Relaxed structures from a DFT study of Ru(Me-amd)2(CO)2 adsorbed on Ru(10-15) precovered with 5.9 NH per nm²

They can include metastable forms and reference structures, such as a clean host or a free molecule. Learned potentials proposed many of the starting structures, and made any amorphous part.

A slab (C10H28N14O2Ru101), relaxed in rev-vdW-DF2 with the first 50 atoms held:
155
Lattice="14.2115 0 0 -6.4626 11.9131 0 0 0 30" pbc="T T F"
Ru 7.378 0.919 6
Ru 6.086 3.301 6
Ru 4.793 5.684 6
Ru 3.501 8.067 6
Ru 2.208 10.449 6
Ru 0.273 0.148 6.134
Ru -1.02 2.53 6.134
Ru -2.312 4.913 6.134
Ru -3.605 7.296 6.134
Ru -4.897 9.678 6.134
Ru 4.793 1.058 6.803
Ru 3.501 3.441 6.803
Ru 2.208 5.824 6.803
Ru 0.916 8.206 6.803
Ru -0.377 10.589 6.803
Ru 11.899 0.287 6.937
Ru 10.607 2.67 6.937
Ru 9.314 5.053 6.937
Ru 8.022 7.435 6.937
Ru 6.729 9.818 6.937
Ru 2.208 1.198 7.607
Ru 0.916 3.581 7.607
Ru -0.377 5.963 7.607
Ru -1.669 8.346 7.607
Ru -2.962 10.729 7.607
Ru 9.314 0.427 7.741
Ru 8.022 2.81 7.741
Ru 6.729 5.192 7.741
Ru 5.437 7.575 7.741
Ru 4.144 9.957 7.741
Ru -0.377 1.338 8.411
Ru -1.669 3.72 8.411
Ru -2.962 6.103 8.411
Ru -4.254 8.485 8.411
Ru -5.547 10.868 8.411
Ru 6.729 0.567 8.544
Ru 5.437 2.949 8.544
Ru 4.144 5.332 8.544
Ru 2.852 7.714 8.544
Ru 1.559 10.097 8.544
Ru 11.25 1.477 9.214
Ru 9.957 3.86 9.214
Ru 8.665 6.242 9.214
Ru 7.372 8.625 9.214
Ru 6.08 11.008 9.214
Ru 4.144 0.706 9.348
Ru 2.852 3.089 9.348
Ru 1.559 5.471 9.348
Ru 0.267 7.854 9.348
Ru -1.026 10.237 9.348
Ru 8.685 1.615 10.036
Ru 7.385 3.995 10.007
Ru 6.085 6.395 10.005
Ru 4.785 8.769 9.975
Ru 3.505 11.129 10.014
Ru 1.562 0.852 10.15
Ru 0.278 3.225 10.128
Ru -1.034 5.604 10.087
Ru -2.313 7.988 10.111
Ru -3.601 10.382 10.108
Ru 6.101 1.76 10.779
Ru 4.788 4.127 10.786
Ru 3.499 6.523 10.78
Ru 2.211 8.901 10.8
Ru 0.917 11.293 10.781
Ru 13.173 0.967 10.907
Ru 11.862 3.364 10.939
Ru 9.27 8.105 10.924
Ru 8.019 10.532 10.911
Ru 10.589 5.757 10.993
Ru 3.495 1.867 11.589
Ru 0.891 6.585 11.573
Ru -0.438 9.022 11.649
Ru -1.732 11.397 11.611
Ru 9.294 3.507 11.739
Ru 2.172 4.248 11.666
Ru 7.999 5.891 11.696
Ru 10.594 1.107 11.78
Ru 6.759 8.255 11.776
Ru 5.457 10.674 11.847
Ru -0.428 4.469 12.323
Ru -1.598 6.826 12.348
Ru -2.979 9.157 12.334
Ru 5.421 5.965 12.445
Ru -4.183 11.608 12.378
Ru 1.04 2.096 12.548
Ru 6.72 3.638 12.542
Ru 7.967 1.268 12.572
Ru 4.073 8.334 12.618
Ru 2.712 10.756 12.562
Ru 5.428 1.347 13.212
Ru 12.609 2.17 13.242
Ru 2.887 6.209 13.228
N 5.734 9.196 13.218
Ru 8.726 9.383 13.177
Ru 0.266 10.951 13.217
N 11.755 0.227 13.307
Ru 4.146 3.796 13.261
Ru 11.226 4.603 13.27
Ru 9.922 6.864 13.32
Ru 7.43 11.789 13.26
Ru 1.576 8.523 13.387
N -0.464 8.112 13.547
N 2.17 3.477 13.584
N -1.273 3.976 14.037
N -3.849 8.661 14.059
N -5.118 11.109 14.091
N 0.04 1.583 14.231
H 6.007 9.397 14.189
H 4.855 11.847 14.188
H 1.65 3.945 14.346
H -0.998 8.635 14.262
C 6.363 4.134 14.445
N 3.187 7.816 14.374
N 1.772 10.33 14.369
H 10.34 1.806 14.575
N 8.269 1.746 14.769
Ru 8.327 4.026 14.757
N 8.673 6.101 14.826
H 6.754 6.918 14.82
H -0.895 4.12 14.98
H -3.502 8.922 14.991
H -4.778 11.348 15.031
O 5.342 4.278 15.131
N 6.01 1.297 15.166
H 0.376 1.766 15.186
N 10.427 4.683 15.195
H 9.731 0.295 15.33
C 9.6 1.393 15.272
C 10 6.061 15.295
H 3.511 8.034 15.323
H 2.109 10.426 15.334
H 3.978 0.927 15.428
C 7.669 6.973 15.432
H 8.001 8.028 15.445
C 7.234 1.371 15.627
C 4.884 1.002 16.048
H 11.537 3.148 16.097
H 9.8 1.821 16.266
C 11.2 4.167 16.324
H -2.12 4.786 16.532
H 7.434 6.64 16.458
C 10.442 6.875 16.481
H -2.682 7.035 16.472
H 9.948 7.854 16.49
H 5.019 0.045 16.581
C 7.932 4.035 16.551
H 4.731 1.815 16.777
C 7.486 0.98 17.062
H 1.008 11.791 17.146
H 10.589 4.139 17.242
H 10.175 6.373 17.427
H 8.44 1.337 17.452
H 6.693 1.37 17.712
O 7.615 4.072 17.677

A slab (C10H28N14O2Ru101), relaxed in rev-vdW-DF2 with the first 50 atoms held:
155
Lattice="14.2115 0 0 -6.4626 11.9131 0 0 0 30" pbc="T T F"
Ru 7.378 0.919 6
Ru 6.086 3.301 6
Ru 4.793 5.684 6
Ru 3.501 8.067 6
Ru 2.208 10.449 6
Ru 0.273 0.148 6.134
Ru -1.02 2.53 6.134
Ru -2.312 4.913 6.134
Ru -3.605 7.296 6.134
Ru -4.897 9.678 6.134
Ru 4.793 1.058 6.803
Ru 3.501 3.441 6.803
Ru 2.208 5.824 6.803
Ru 0.916 8.206 6.803
Ru -0.377 10.589 6.803
Ru 11.899 0.287 6.937
Ru 10.607 2.67 6.937
Ru 9.314 5.053 6.937
Ru 8.022 7.435 6.937
Ru 6.729 9.818 6.937
Ru 2.208 1.198 7.607
Ru 0.916 3.581 7.607
Ru -0.377 5.963 7.607
Ru -1.669 8.346 7.607
Ru -2.962 10.729 7.607
Ru 9.314 0.427 7.741
Ru 8.022 2.81 7.741
Ru 6.729 5.192 7.741
Ru 5.437 7.575 7.741
Ru 4.144 9.957 7.741
Ru -0.377 1.338 8.411
Ru -1.669 3.72 8.411
Ru -2.962 6.103 8.411
Ru -4.254 8.485 8.411
Ru -5.547 10.868 8.411
Ru 6.729 0.567 8.544
Ru 5.437 2.949 8.544
Ru 4.144 5.332 8.544
Ru 2.852 7.714 8.544
Ru 1.559 10.097 8.544
Ru 11.25 1.477 9.214
Ru 9.957 3.86 9.214
Ru 8.665 6.242 9.214
Ru 7.372 8.625 9.214
Ru 6.08 11.008 9.214
Ru 4.144 0.706 9.348
Ru 2.852 3.089 9.348
Ru 1.559 5.471 9.348
Ru 0.267 7.854 9.348
Ru -1.026 10.237 9.348
Ru 8.663 1.61 10.006
Ru 7.389 3.983 10.02
Ru 3.498 11.153 10.016
Ru 1.566 0.842 10.119
Ru -1.006 5.596 10.144
Ru 6.086 6.395 10.064
Ru -2.307 8.006 10.13
Ru 4.776 8.768 10.058
Ru -3.586 10.375 10.139
Ru 0.256 3.225 10.155
Ru 6.078 1.728 10.781
Ru 4.79 4.146 10.767
Ru 3.497 6.509 10.781
Ru 2.199 8.9 10.764
Ru 0.912 11.287 10.777
Ru 11.881 3.372 10.913
Ru 10.583 5.74 10.912
Ru 9.315 8.143 10.927
Ru 8.019 10.549 10.893
Ru 13.2 1.004 10.971
Ru 3.455 1.861 11.611
Ru 2.184 4.237 11.607
Ru -0.423 9.043 11.612
Ru -1.69 11.425 11.625
Ru 7.999 5.861 11.73
Ru 0.867 6.637 11.652
Ru 10.634 1.143 11.85
Ru 9.292 3.549 11.849
Ru 6.722 8.285 11.758
Ru 5.498 10.645 11.867
Ru 0.979 2.021 12.33
Ru -1.729 6.807 12.301
Ru -2.924 9.118 12.447
Ru -4.268 11.566 12.416
Ru 7.913 1.201 12.526
Ru 6.616 3.592 12.494
Ru -0.281 4.435 12.51
Ru 5.502 5.993 12.642
Ru 2.746 10.716 12.627
Ru 4.103 8.371 12.678
Ru 9.939 6.946 13.142
Ru 8.687 9.314 13.079
N 9.51 2.114 13.227
Ru 12.709 2.239 13.241
Ru 4.144 3.777 13.212
Ru 11.287 4.608 13.169
Ru 1.52 8.573 13.204
N 4.392 11.627 13.198
Ru 5.436 1.4 13.326
Ru 2.822 6.123 13.298
Ru 0.208 10.944 13.3
Ru 7.463 11.771 13.297
N 9.274 4.998 13.423
N 6.646 9.692 13.373
N 0.882 5.753 13.536
N 4.492 6.971 14.047
N 5.832 4.571 14.062
N 3.083 9.412 14.12
H 9.844 2.295 14.185
N -1.342 4.005 14.198
H 8.748 4.675 14.248
H 6.131 9.447 14.233
H 4.753 11.821 14.152
H 0.452 6.162 14.38
C -4.37 11.379 14.445
N 12.869 0.917 14.63
N -2.655 8.794 14.582
H -0.545 8.847 14.558
H -1.242 7.208 14.694
N 9.202 8.229 14.766
Ru -2.53 10.949 14.844
H 6.111 4.777 15.03
H 4.755 7.087 15.032
C -3.693 7.898 15.039
C -1.357 8.267 15.024
H -0.961 4.221 15.129
H 3.387 9.591 15.086
O -5.411 11.634 15.084
N 4.559 1.006 15.156
H 7.176 8.074 15.239
N -0.176 11.346 15.241
C 5.948 0.835 15.32
H 2.789 2.064 15.465
H 13.292 1.028 15.564
C 8.143 7.822 15.691
C 3.781 1.967 15.93
H 4.26 2.96 15.945
H 8.135 6.735 15.88
H 7.83 1.624 15.975
H 6.495 2.79 16.02
H -1.256 8.309 16.122
C 6.761 1.741 16.203
H -2.51 6.458 16.168
H 0.73 9.707 16.184
C -3.426 7.047 16.265
H 9.972 6.331 16.421
C 0.581 10.78 16.358
H 1.578 11.245 16.444
C -2.896 10.689 16.624
H 8.249 8.354 16.651
H 3.652 1.609 16.968
H -3.345 7.679 17.169
H 6.605 1.523 17.276
H 0.043 10.916 17.314
O -3.2 10.482 17.735

A slab (C10H28N14O2Ru101), relaxed in rev-vdW-DF2 with the first 50 atoms held:
155
Lattice="14.2115 0 0 -6.4626 11.9131 0 0 0 30" pbc="T T F"
Ru 7.378 0.919 6
Ru 6.086 3.301 6
Ru 4.793 5.684 6
Ru 3.501 8.067 6
Ru 2.208 10.449 6
Ru 0.273 0.148 6.134
Ru -1.02 2.53 6.134
Ru -2.312 4.913 6.134
Ru -3.605 7.296 6.134
Ru -4.897 9.678 6.134
Ru 4.793 1.058 6.803
Ru 3.501 3.441 6.803
Ru 2.208 5.824 6.803
Ru 0.916 8.206 6.803
Ru -0.377 10.589 6.803
Ru 11.899 0.287 6.937
Ru 10.607 2.67 6.937
Ru 9.314 5.053 6.937
Ru 8.022 7.435 6.937
Ru 6.729 9.818 6.937
Ru 2.208 1.198 7.607
Ru 0.916 3.581 7.607
Ru -0.377 5.963 7.607
Ru -1.669 8.346 7.607
Ru -2.962 10.729 7.607
Ru 9.314 0.427 7.741
Ru 8.022 2.81 7.741
Ru 6.729 5.192 7.741
Ru 5.437 7.575 7.741
Ru 4.144 9.957 7.741
Ru -0.377 1.338 8.411
Ru -1.669 3.72 8.411
Ru -2.962 6.103 8.411
Ru -4.254 8.485 8.411
Ru -5.547 10.868 8.411
Ru 6.729 0.567 8.544
Ru 5.437 2.949 8.544
Ru 4.144 5.332 8.544
Ru 2.852 7.714 8.544
Ru 1.559 10.097 8.544
Ru 11.25 1.477 9.214
Ru 9.957 3.86 9.214
Ru 8.665 6.242 9.214
Ru 7.372 8.625 9.214
Ru 6.08 11.008 9.214
Ru 4.144 0.706 9.348
Ru 2.852 3.089 9.348
Ru 1.559 5.471 9.348
Ru 0.267 7.854 9.348
Ru -1.026 10.237 9.348
Ru 8.681 1.638 10.019
Ru 7.378 3.993 9.994
Ru 6.099 6.391 10.034
Ru 4.787 8.77 10.011
Ru 3.513 11.132 10.015
Ru 1.574 0.83 10.143
Ru 0.263 3.239 10.121
Ru -1.026 5.611 10.132
Ru -2.3 7.984 10.118
Ru -3.626 10.393 10.135
Ru 6.081 1.762 10.792
Ru 4.792 4.13 10.789
Ru 3.485 6.526 10.775
Ru 2.211 8.906 10.795
Ru 0.896 11.289 10.768
Ru 13.166 0.969 10.935
Ru 11.864 3.357 10.939
Ru 10.61 5.763 10.922
Ru 9.279 8.12 10.944
Ru 8.026 10.525 10.934
Ru 3.462 1.889 11.606
Ru 2.141 4.229 11.607
Ru 0.865 6.629 11.598
Ru -0.429 9.034 11.614
Ru -1.74 11.385 11.603
Ru 10.56 1.09 11.751
Ru 9.355 3.473 11.797
Ru 8.001 5.912 11.832
Ru 6.744 8.236 11.835
Ru 5.407 10.678 11.836
Ru 0.903 2.046 12.312
Ru -2.958 9.179 12.306
Ru -0.294 4.429 12.378
Ru -1.602 6.867 12.368
Ru -4.158 11.627 12.374
Ru 7.976 1.21 12.461
Ru 5.315 5.968 12.48
Ru 2.693 10.808 12.543
Ru 4.017 8.3 12.644
Ru 6.596 3.571 12.657
Ru 12.544 2.162 13.181
N 8.293 4.429 13.195
Ru 11.379 4.612 13.205
Ru 2.807 6.152 13.225
Ru 9.993 7.017 13.198
N 5.649 9.221 13.199
Ru 8.769 9.304 13.213
Ru 0.253 10.949 13.223
Ru 7.38 11.808 13.205
Ru 5.45 1.389 13.254
Ru 4.151 3.81 13.273
Ru 1.596 8.61 13.349
N 11.836 0.274 13.405
N 7.994 7.415 13.434
N -5.174 11.103 14.009
N -1.185 3.848 14.087
N -2.558 6.416 14.086
H 8.592 4.625 14.158
H 5.953 9.391 14.167
H 7.471 7.133 14.273
H 4.862 11.91 14.252
N 5.645 3.041 14.394
N 3.115 7.74 14.395
N 1.802 10.379 14.351
H -0.751 4.017 15.001
H -2.131 6.64 14.993
H -1.882 10.359 15.004
H -4.795 11.277 14.974
H 3.44 7.941 15.347
H 2.157 10.549 15.298
H 5.937 3.193 15.365
H 3.991 0.616 15.574
H -1.784 8.821 15.889
C -1.988 9.893 16.001
H 2.579 1.507 16.181
O 6.355 10.18 16.181
H 9.986 7.341 16.261
C 3.274 0.688 16.416
C -3.352 10.149 16.553
H -1.213 10.336 16.648
N -3.936 11.371 16.576
C 7.338 10.459 16.747
N -4.161 9.269 17.117
C -3.944 7.849 17.206
H 3.84 0.964 17.326
H -2.894 7.589 17.435
Ru -5.455 10.763 17.906
H 9.64 7.44 18.011
C 0.242 0.471 18.425
O -0.197 1.505 18.715
H 6.899 7.968 19.068
H -2.191 10 19.309
N 8.084 9.648 19.533
N -4.192 10.639 19.63
H -2.426 11.744 19.58
H 6.019 9.378 19.692
C 6.953 8.802 19.791
C -2.779 10.747 19.88
C -4.991 9.744 20.216
H 6.978 8.369 20.804
H -2.534 10.616 20.948
H -3.926 8.138 21.168
C -4.625 8.948 21.433
H 8.707 8.496 21.904
H -4.124 9.586 22.175

A slab (C10H28N14O2Ru101), relaxed in rev-vdW-DF2 with the first 50 atoms held:
155
Lattice="14.2115 0 0 -6.4626 11.9131 0 0 0 30" pbc="T T F"
Ru 7.378 0.919 6
Ru 6.086 3.302 6
Ru 4.793 5.684 6
Ru 3.501 8.067 6
Ru 2.208 10.449 6
Ru 0.273 0.148 6.134
Ru -1.02 2.53 6.134
Ru -2.312 4.913 6.134
Ru -3.605 7.296 6.134
Ru -4.897 9.678 6.134
Ru 4.793 1.058 6.804
Ru 3.501 3.441 6.804
Ru 2.208 5.824 6.804
Ru 0.916 8.206 6.804
Ru -0.377 10.589 6.804
Ru 11.899 0.288 6.937
Ru 10.607 2.67 6.937
Ru 9.314 5.053 6.937
Ru 8.022 7.435 6.937
Ru 6.729 9.818 6.937
Ru 2.208 1.198 7.607
Ru 0.916 3.581 7.607
Ru -0.377 5.963 7.607
Ru -1.669 8.346 7.607
Ru -2.962 10.728 7.607
Ru 9.314 0.427 7.741
Ru 8.022 2.81 7.741
Ru 6.729 5.192 7.741
Ru 5.437 7.575 7.741
Ru 4.144 9.958 7.741
Ru -0.377 1.338 8.41
Ru -1.669 3.72 8.41
Ru -2.962 6.103 8.41
Ru -4.254 8.485 8.41
Ru -5.547 10.868 8.41
Ru 6.729 0.567 8.544
Ru 5.437 2.949 8.544
Ru 4.144 5.332 8.544
Ru 2.852 7.714 8.544
Ru 1.559 10.097 8.544
Ru 11.25 1.477 9.214
Ru 9.957 3.86 9.214
Ru 8.665 6.242 9.214
Ru 7.372 8.625 9.214
Ru 6.08 11.008 9.214
Ru 4.144 0.706 9.348
Ru 2.852 3.089 9.348
Ru 1.559 5.471 9.348
Ru 0.267 7.854 9.348
Ru -1.026 10.237 9.348
Ru 8.681 1.638 10.019
Ru 7.378 3.994 9.994
Ru 6.099 6.391 10.034
Ru 4.787 8.771 10.011
Ru 3.514 11.132 10.015
Ru 1.573 0.83 10.142
Ru 0.263 3.239 10.121
Ru -1.026 5.611 10.132
Ru -2.3 7.984 10.118
Ru -3.626 10.393 10.134
Ru 6.081 1.762 10.791
Ru 4.792 4.13 10.788
Ru 3.485 6.526 10.775
Ru 2.212 8.906 10.795
Ru 0.896 11.29 10.768
Ru 13.166 0.969 10.936
Ru 11.864 3.357 10.939
Ru 10.61 5.764 10.923
Ru 9.279 8.12 10.944
Ru 8.026 10.525 10.934
Ru 3.462 1.889 11.606
Ru 2.141 4.229 11.607
Ru 0.864 6.629 11.598
Ru -0.428 9.034 11.614
Ru -1.74 11.386 11.603
Ru 10.56 1.091 11.751
Ru 9.355 3.473 11.798
Ru 8.001 5.913 11.832
Ru 6.744 8.236 11.836
Ru 5.407 10.678 11.837
Ru 0.903 2.046 12.312
Ru -2.958 9.18 12.306
Ru -0.294 4.429 12.378
Ru -1.602 6.867 12.368
Ru -4.158 11.627 12.373
Ru 7.977 1.21 12.461
Ru 5.315 5.968 12.479
Ru 2.694 10.808 12.542
Ru 4.018 8.3 12.645
Ru 6.597 3.571 12.656
Ru 12.544 2.162 13.181
N 8.294 4.43 13.195
Ru 11.38 4.613 13.205
Ru 2.807 6.152 13.225
Ru 9.993 7.019 13.199
N 5.65 9.222 13.201
Ru 8.77 9.305 13.213
Ru 0.254 10.949 13.222
Ru 7.382 11.808 13.206
Ru 5.451 1.391 13.253
Ru 4.151 3.811 13.272
Ru 1.596 8.61 13.349
N 11.837 0.273 13.405
N 7.994 7.416 13.433
N -5.171 11.102 14.009
N -1.185 3.848 14.087
N -2.559 6.417 14.087
H 8.592 4.626 14.159
H 5.956 9.39 14.168
H 7.471 7.134 14.273
H 4.861 11.911 14.251
N 5.646 3.043 14.393
N 3.115 7.74 14.395
N 1.803 10.379 14.351
H -0.751 4.016 15.002
H -2.133 6.643 14.994
H -1.857 10.403 14.979
H -4.784 11.281 14.97
H 3.44 7.94 15.347
H 2.157 10.55 15.298
H 5.938 3.195 15.364
H 4.007 0.658 15.5
H -1.727 8.884 15.894
C -1.939 9.956 15.988
H 2.58 1.546 16.075
O 6.437 10.115 16.219
C 3.289 0.749 16.34
H 10.04 7.395 16.371
N -3.897 11.425 16.549
C -3.293 10.213 16.562
H -1.154 10.42 16.61
C 7.407 10.448 16.778
H 3.852 1.07 17.238
N -4.075 9.343 17.177
C -3.848 7.926 17.289
H -2.788 7.676 17.474
Ru -5.391 10.845 17.917
H 9.777 7.533 18.132
C 0.27 0.558 18.36
O -0.195 1.594 18.598
H 7.105 8.023 19.265
H -2.085 10.274 19.293
H 4.078 0.1 19.524
N 8.196 9.797 19.608
N -4.104 10.839 19.625
H 6.147 9.435 19.759
C 7.105 8.916 19.918
C -2.694 11.011 19.854
C -4.869 9.953 20.266
H -2.43 10.916 20.921
H 7.133 8.569 20.962
H -3.754 8.414 21.27
C -4.463 9.222 21.511
H 8.886 8.775 22.019
H -3.963 9.903 22.213

A slab (C10H28N14O2Ru101), relaxed in rev-vdW-DF2 with the first 50 atoms held:
155
Lattice="14.2115 0 0 -6.4626 11.9131 0 0 0 30" pbc="T T F"
Ru 7.378 0.919 6
Ru 6.086 3.301 6
Ru 4.793 5.684 6
Ru 3.501 8.067 6
Ru 2.208 10.449 6
Ru 0.273 0.148 6.134
Ru -1.02 2.53 6.134
Ru -2.312 4.913 6.134
Ru -3.605 7.296 6.134
Ru -4.897 9.678 6.134
Ru 4.793 1.058 6.803
Ru 3.501 3.441 6.803
Ru 2.208 5.824 6.803
Ru 0.916 8.206 6.803
Ru -0.377 10.589 6.803
Ru 11.899 0.287 6.937
Ru 10.607 2.67 6.937
Ru 9.314 5.053 6.937
Ru 8.022 7.435 6.937
Ru 6.729 9.818 6.937
Ru 2.208 1.198 7.607
Ru 0.916 3.581 7.607
Ru -0.377 5.963 7.607
Ru -1.669 8.346 7.607
Ru -2.962 10.729 7.607
Ru 9.314 0.427 7.741
Ru 8.022 2.81 7.741
Ru 6.729 5.192 7.741
Ru 5.437 7.575 7.741
Ru 4.144 9.957 7.741
Ru -0.377 1.338 8.411
Ru -1.669 3.72 8.411
Ru -2.962 6.103 8.411
Ru -4.254 8.485 8.411
Ru -5.547 10.868 8.411
Ru 6.729 0.567 8.544
Ru 5.437 2.949 8.544
Ru 4.144 5.332 8.544
Ru 2.852 7.714 8.544
Ru 1.559 10.097 8.544
Ru 11.25 1.477 9.214
Ru 9.957 3.86 9.214
Ru 8.665 6.242 9.214
Ru 7.372 8.625 9.214
Ru 6.08 11.008 9.214
Ru 4.144 0.706 9.348
Ru 2.852 3.089 9.348
Ru 1.559 5.471 9.348
Ru 0.267 7.854 9.348
Ru -1.026 10.237 9.348
Ru 8.659 1.61 10.014
Ru 7.388 3.98 10.021
Ru 4.79 8.769 10.05
Ru 3.513 11.169 10.037
Ru 1.582 0.841 10.126
Ru -1.005 5.595 10.141
Ru 6.084 6.394 10.061
Ru -2.306 8.011 10.132
Ru -3.589 10.367 10.125
Ru 0.271 3.236 10.159
Ru 6.076 1.73 10.795
Ru 4.801 4.144 10.768
Ru 3.498 6.518 10.798
Ru 2.199 8.892 10.767
Ru 0.896 11.296 10.754
Ru 13.191 0.994 10.931
Ru 11.892 3.357 10.943
Ru 10.593 5.726 10.911
Ru 9.322 8.144 10.924
Ru 8.04 10.552 10.896
Ru 3.45 1.885 11.636
Ru 2.191 4.255 11.591
Ru -0.412 9.041 11.62
Ru -1.698 11.425 11.624
Ru 7.993 5.859 11.733
Ru 0.887 6.671 11.673
Ru 9.288 3.543 11.838
Ru 6.726 8.276 11.758
Ru 5.444 10.669 11.824
Ru 10.639 1.091 11.853
Ru 0.944 2.019 12.322
Ru -1.733 6.807 12.302
Ru -4.237 11.572 12.406
Ru 7.894 1.173 12.54
Ru 6.622 3.595 12.5
Ru -0.274 4.457 12.467
Ru -2.921 9.127 12.459
Ru 2.743 10.718 12.502
Ru 5.486 6.011 12.624
Ru 4.101 8.447 12.625
Ru 9.947 6.935 13.134
Ru 8.696 9.314 13.08
N 9.502 2.072 13.199
Ru 12.645 2.202 13.189
Ru 11.284 4.608 13.187
Ru 1.552 8.612 13.236
Ru 7.394 11.698 13.152
Ru 4.103 3.741 13.309
Ru 0.196 10.951 13.288
N 11.834 0.34 13.44
Ru 5.413 1.406 13.355
N 9.271 4.988 13.423
Ru 2.759 6.146 13.424
N 6.665 9.663 13.355
N 0.772 5.827 13.519
N 5.843 4.601 14.028
N 4.502 7.049 13.98
H 9.848 2.276 14.148
N -1.311 3.927 14.144
N 3.148 9.537 14.081
H 6.142 9.447 14.217
H 11.303 0.042 14.27
H 8.746 4.673 14.251
H 0.325 6.205 14.366
C -4.478 11.439 14.429
N -2.687 8.796 14.581
H -0.577 8.874 14.559
N 3 4.646 14.663
H -1.263 7.236 14.739
N 9.183 8.208 14.759
Ru -2.615 10.961 14.821
H 2.132 4.138 14.898
H 6.027 4.782 15.024
H 4.701 7.152 14.982
C -3.712 7.887 15.039
C -1.383 8.301 15.041
H -0.911 4.138 15.067
H 3.428 9.668 15.062
O -5.515 11.716 15.059
N 4.544 0.98 15.2
H 7.156 8.014 15.21
N -0.191 11.303 15.231
C 5.934 0.788 15.327
H 2.777 1.945 15.75
C 8.122 7.776 15.67
H 7.83 1.575 15.946
H 8.131 6.689 15.853
H 6.492 2.737 16.039
C 3.812 1.864 16.105
H 4.247 2.872 16.142
H -1.285 8.373 16.138
C 6.766 1.687 16.203
H -2.51 6.477 16.19
H 0.735 9.662 16.158
C -3.44 7.047 16.271
C 0.558 10.727 16.348
H 9.971 6.315 16.421
H 1.544 11.211 16.461
H 8.21 8.303 16.635
C -3.025 10.679 16.594
H 3.802 1.426 17.119
H -3.384 7.684 17.173
H 6.637 1.456 17.277
H 0.003 10.834 17.298
O -3.376 10.451 17.685

A slab (C10H28N14O2Ru101), relaxed in rev-vdW-DF2 with the first 50 atoms held:
155
Lattice="14.2115 0 0 -6.4626 11.9131 0 0 0 30" pbc="T T F"
Ru 7.378 0.919 6
Ru 6.086 3.301 6
Ru 4.793 5.684 6
Ru 3.501 8.067 6
Ru 2.208 10.449 6
Ru 0.273 0.148 6.134
Ru -1.02 2.53 6.134
Ru -2.312 4.913 6.134
Ru -3.605 7.296 6.134
Ru -4.897 9.678 6.134
Ru 4.793 1.058 6.803
Ru 3.501 3.441 6.803
Ru 2.208 5.824 6.803
Ru 0.916 8.206 6.803
Ru -0.377 10.589 6.803
Ru 11.899 0.287 6.937
Ru 10.607 2.67 6.937
Ru 9.314 5.053 6.937
Ru 8.022 7.435 6.937
Ru 6.729 9.818 6.937
Ru 2.208 1.198 7.607
Ru 0.916 3.581 7.607
Ru -0.377 5.963 7.607
Ru -1.669 8.346 7.607
Ru -2.962 10.729 7.607
Ru 9.314 0.427 7.741
Ru 8.022 2.81 7.741
Ru 6.729 5.192 7.741
Ru 5.437 7.575 7.741
Ru 4.144 9.957 7.741
Ru -0.377 1.338 8.411
Ru -1.669 3.72 8.411
Ru -2.962 6.103 8.411
Ru -4.254 8.485 8.411
Ru -5.547 10.868 8.411
Ru 6.729 0.567 8.544
Ru 5.437 2.949 8.544
Ru 4.144 5.332 8.544
Ru 2.852 7.714 8.544
Ru 1.559 10.097 8.544
Ru 11.25 1.477 9.214
Ru 9.957 3.86 9.214
Ru 8.665 6.242 9.214
Ru 7.372 8.625 9.214
Ru 6.08 11.008 9.214
Ru 4.144 0.706 9.348
Ru 2.852 3.089 9.348
Ru 1.559 5.471 9.348
Ru 0.267 7.854 9.348
Ru -1.026 10.237 9.348
Ru 8.667 1.604 10.013
Ru 7.389 4.01 10.043
Ru 6.086 6.382 10.005
Ru 4.814 8.777 10.029
Ru 3.502 11.16 9.993
Ru 1.558 0.838 10.113
Ru 0.254 3.223 10.128
Ru -1.022 5.595 10.133
Ru -2.308 8.011 10.132
Ru -3.596 10.364 10.126
Ru 6.06 1.716 10.78
Ru 4.777 4.136 10.77
Ru 3.495 6.51 10.798
Ru 2.199 8.893 10.788
Ru 0.902 11.282 10.805
Ru 11.889 3.377 10.915
Ru 10.578 5.747 10.934
Ru 9.345 8.156 10.936
Ru 8.014 10.536 10.907
Ru 13.19 1.005 10.967
Ru 3.448 1.848 11.587
Ru 2.151 4.265 11.592
Ru 0.853 6.632 11.568
Ru -0.368 9.047 11.596
Ru -1.706 11.425 11.614
Ru 9.291 3.547 11.846
Ru 8.013 5.84 11.828
Ru 6.714 8.316 11.839
Ru 10.625 1.122 11.856
Ru 5.478 10.633 11.871
Ru 0.966 2.028 12.311
Ru -1.671 6.797 12.3
Ru -0.318 4.441 12.388
Ru -2.891 9.134 12.435
Ru -4.277 11.574 12.406
Ru 7.885 1.232 12.546
Ru 6.594 3.532 12.488
Ru 4.082 8.37 12.461
Ru 5.265 5.927 12.632
Ru 2.713 10.695 12.612
Ru 8.745 9.347 13.107
N 9.505 2.107 13.226
Ru 12.713 2.251 13.231
Ru 4.085 3.794 13.218
Ru 11.31 4.618 13.186
N 6.921 6.828 13.171
Ru 9.996 6.965 13.166
N 4.361 11.579 13.214
Ru 5.404 1.442 13.319
Ru 2.854 6.146 13.346
Ru 1.608 8.532 13.331
Ru 7.429 11.784 13.286
N 9.287 5.002 13.418
N 6.636 9.738 13.392
Ru 0.312 10.999 13.481
N -1.256 4.049 14.139
H 7.22 6.965 14.141
H 9.837 2.29 14.183
H 6.117 9.466 14.246
H 4.737 11.81 14.156
H 8.778 4.68 14.255
N 4.421 5.376 14.402
N 1.912 10.209 14.381
C -4.455 11.331 14.412
N 12.821 0.927 14.625
H -1.086 7.285 14.584
N -2.573 8.836 14.554
H -0.479 8.953 14.572
N 2.168 7.311 14.737
N 9.288 8.305 14.815
Ru -2.586 10.987 14.828
C -3.602 7.927 15.01
C -1.27 8.314 14.976
N 4.337 1.099 15.082
H -0.87 4.313 15.053
O -5.487 11.604 15.069
H 2.516 2.117 15.213
H 2.289 10.37 15.321
C 5.711 0.99 15.358
H 4.734 5.562 15.363
N -0.403 11.502 15.354
H 13.259 1.032 15.553
H 2.713 7.587 15.568
H 7.375 8.573 15.631
C 3.458 2.031 15.777
H 3.911 3.032 15.864
C 8.329 8.102 15.904
H 6.153 2.983 16.005
H 7.517 1.858 16.121
H -2.41 6.443 16.068
H 8.139 7.037 16.131
H -1.181 8.285 16.076
C -3.313 7.045 16.212
C 6.431 1.952 16.263
H 10.073 6.341 16.368
H 0.355 9.93 16.533
C -3.05 10.714 16.581
C 0.218 11.016 16.587
H 3.224 1.648 16.788
H 8.69 8.59 16.824
H 1.202 11.486 16.77
H -3.194 7.647 17.132
H 6.198 1.78 17.331
H -0.427 11.241 17.454
O -3.424 10.483 17.666
